[r²SCAN] Ce₂OsN₃ (Immm, orthorhombic): interband contribution to ε2 at 3 eV = 7.1, interband contribution to ε2 at 5 eV = 6.5
[r2SCAN+rVV10] MgSn₃Te₄ (P4/mmm, tetragonal): interband contribution to ε2 at 0.5 eV = 6.5, interband contribution to ε2 at 0.75 eV = 16, interband contribution to ε2 at 1 eV = 28, interband contribution to ε2 at 1.25 eV = 41, interband contribution to ε2 at 1.5 eV = 53, interband contribution to ε2 at 2 eV = 33
[r²SCAN] AgZn₅Al₆ (Cmmm, orthorhombic): interband contribution to ε2 at 0.5 eV = 155, interband contribution to ε2 at 0.75 eV = 47, interband contribution to ε2 at 1 eV = 23, interband contribution to ε2 at 1.25 eV = 13, interband contribution to ε2 at 1.5 eV = 10, interband contribution to ε2 at 2 eV = 20
[r²SCAN] Sc₄PtGaO (Cmcm, orthorhombic): interband contribution to ε2 at 3 eV = 11, interband contribution to ε2 at 5 eV = 9.4
[r²SCAN] Mg₄Au₂Ga (R3̄m, rhombohedral): interband contribution to ε2 at 0.5 eV = 79, interband contribution to ε2 at 0.75 eV = 66, interband contribution to ε2 at 1 eV = 61, interband contribution to ε2 at 1.25 eV = 34, interband contribution to ε2 at 1.5 eV = 29, interband contribution to ε2 at 2 eV = 20
[r²SCAN] Mg₂TiCo₅B₂ (P4/mbm, tetragonal): interband contribution to ε2 at 0.5 eV = 50, interband contribution to ε2 at 0.75 eV = 28, interband contribution to ε2 at 1 eV = 26, interband contribution to ε2 at 1.25 eV = 24, interband contribution to ε2 at 1.5 eV = 23, interband contribution to ε2 at 2 eV = 23
[r²SCAN] Sr₃Ru₄Ge₄ (I4̄3m, cubic): interband contribution to ε2 at 0.5 eV = 54, interband contribution to ε2 at 0.75 eV = 54, interband contribution to ε2 at 1 eV = 29, interband contribution to ε2 at 1.25 eV = 26, interband contribution to ε2 at 1.5 eV = 18, interband contribution to ε2 at 2 eV = 13
[r²SCAN] LaNiCuGaSn (P4/nmm, tetragonal): interband contribution to ε2 at 3 eV = 10, interband contribution to ε2 at 5 eV = 8.3
[r²SCAN] Ba₂IrPtAl₄ (Amm2, orthorhombic): interband contribution to ε2 at 0.5 eV = 47, interband contribution to ε2 at 0.75 eV = 39, interband contribution to ε2 at 1 eV = 35, interband contribution to ε2 at 1.25 eV = 23, interband contribution to ε2 at 1.5 eV = 14, interband contribution to ε2 at 2 eV = 8.5
[r²SCAN] V4GaC3 (P63/mmc): interband contribution to ε2 at 3 eV = 18, interband contribution to ε2 at 5 eV = 13
[r²SCAN] RhAl₂ (Fd3̄m, cubic): interband contribution to ε2 at 0.5 eV = 37, interband contribution to ε2 at 0.75 eV = 26, interband contribution to ε2 at 1 eV = 10, interband contribution to ε2 at 1.25 eV = 13, interband contribution to ε2 at 1.5 eV = 23, interband contribution to ε2 at 2 eV = 25
[r2SCAN+rVV10] BaPd₂Sb₂ (I4/mmm, tetragonal): interband contribution to ε2 at 0.5 eV = 15, interband contribution to ε2 at 0.75 eV = 11, interband contribution to ε2 at 1 eV = 8.2, interband contribution to ε2 at 1.25 eV = 9.1, interband contribution to ε2 at 1.5 eV = 12, interband contribution to ε2 at 2 eV = 13
[r²SCAN] Nb2NiSn (P4/mmm): interband contribution to ε2 at 0.5 eV = 92, interband contribution to ε2 at 0.75 eV = 43, interband contribution to ε2 at 1 eV = 34, interband contribution to ε2 at 1.25 eV = 29, interband contribution to ε2 at 1.5 eV = 23, interband contribution to ε2 at 2 eV = 16
[r²SCAN] YZr2Ga4 (I4/mmm): interband contribution to ε2 at 0.5 eV = 48, interband contribution to ε2 at 0.75 eV = 36, interband contribution to ε2 at 1 eV = 21, interband contribution to ε2 at 1.25 eV = 22, interband contribution to ε2 at 1.5 eV = 19, interband contribution to ε2 at 2 eV = 15
[r²SCAN] Ca₃RhN₃ (P6₃/m, hexagonal): interband contribution to ε2 at 3 eV = 7.8, interband contribution to ε2 at 5 eV = 3.8
[r²SCAN] PdPt2Ge4 (C2/m): interband contribution to ε2 at 3 eV = 14, interband contribution to ε2 at 5 eV = 10
[r2SCAN+rVV10] Ca2LaZn2Ge2 (R-3m): interband contribution to ε2 at 3 eV = 9.1, interband contribution to ε2 at 5 eV = 7.4
[r²SCAN] Ca2Cu3AuGe4 (P-4m2): interband contribution to ε2 at 3 eV = 10, interband contribution to ε2 at 5 eV = 7.7
[r²SCAN] LaPd₂Zn₂ (I4/mmm, tetragonal): interband contribution to ε2 at 3 eV = 11, interband contribution to ε2 at 5 eV = 5.6
[r²SCAN] HfTi₄Ru₅ (P4/mmm, tetragonal): interband contribution to ε2 at 3 eV = 27, interband contribution to ε2 at 5 eV = 15
[r²SCAN] Ba₃Ca₁₂Mg (P4/mmm, tetragonal): interband contribution to ε2 at 0.5 eV = 87, interband contribution to ε2 at 0.75 eV = 36, interband contribution to ε2 at 1 eV = 21, interband contribution to ε2 at 1.25 eV = 16, interband contribution to ε2 at 1.5 eV = 11, interband contribution to ε2 at 2 eV = 5.6
[r2SCAN+rVV10] NaCePdSe₃ (P2₁/m, monoclinic): interband contribution to ε2 at 3 eV = 5.0, interband contribution to ε2 at 5 eV = 4.5
[r²SCAN] Cu₃AuGe (Cmcm, orthorhombic): interband contribution to ε2 at 0.5 eV = 35, interband contribution to ε2 at 0.75 eV = 30, interband contribution to ε2 at 1 eV = 41, interband contribution to ε2 at 1.25 eV = 35, interband contribution to ε2 at 1.5 eV = 29, interband contribution to ε2 at 2 eV = 13
[r²SCAN] Mg₂CuGa₆ (C2/m, monoclinic): interband contribution to ε2 at 3 eV = 13, interband contribution to ε2 at 5 eV = 3.4
[r²SCAN] LaRhIrGa2 (P4/nmm): interband contribution to ε2 at 0.5 eV = 49, interband contribution to ε2 at 0.75 eV = 43, interband contribution to ε2 at 1 eV = 37, interband contribution to ε2 at 1.25 eV = 26, interband contribution to ε2 at 1.5 eV = 30, interband contribution to ε2 at 2 eV = 21
[r²SCAN] Pd9Au2In (P4/mmm): interband contribution to ε2 at 0.5 eV = 119, interband contribution to ε2 at 0.75 eV = 53, interband contribution to ε2 at 1 eV = 37, interband contribution to ε2 at 1.25 eV = 30, interband contribution to ε2 at 1.5 eV = 23, interband contribution to ε2 at 2 eV = 16
[r²SCAN] HfCrZn₄ (F4̄3m, cubic): interband contribution to ε2 at 3 eV = 21, interband contribution to ε2 at 5 eV = 7.6
[r²SCAN] Zr3TiN4 (Pm-3m): interband contribution to ε2 at 0.5 eV = 47, interband contribution to ε2 at 0.75 eV = 14, interband contribution to ε2 at 1 eV = 7.1, interband contribution to ε2 at 1.25 eV = 5.2, interband contribution to ε2 at 1.5 eV = 4.5, interband contribution to ε2 at 2 eV = 1.2
[r²SCAN] Ag₆GaSb (P4/mmm, tetragonal): interband contribution to ε2 at 0.5 eV = 115, interband contribution to ε2 at 0.75 eV = 67, interband contribution to ε2 at 1 eV = 26, interband contribution to ε2 at 1.25 eV = 16, interband contribution to ε2 at 1.5 eV = 13, interband contribution to ε2 at 2 eV = 11
[r²SCAN] Cu₄Au₃ (Immm, orthorhombic): interband contribution to ε2 at 3 eV = 6.6, interband contribution to ε2 at 5 eV = 4.9
[r²SCAN] ZrTiPdCu (P4mm, tetragonal): interband contribution to ε2 at 0.5 eV = 15, interband contribution to ε2 at 0.75 eV = 37, interband contribution to ε2 at 1 eV = 49, interband contribution to ε2 at 1.25 eV = 43, interband contribution to ε2 at 1.5 eV = 29, interband contribution to ε2 at 2 eV = 27
[r²SCAN] Ca₇In₁₀ (R3̄m, rhombohedral): interband contribution to ε2 at 0.5 eV = 68, interband contribution to ε2 at 0.75 eV = 52, interband contribution to ε2 at 1 eV = 41, interband contribution to ε2 at 1.25 eV = 33, interband contribution to ε2 at 1.5 eV = 27, interband contribution to ε2 at 2 eV = 22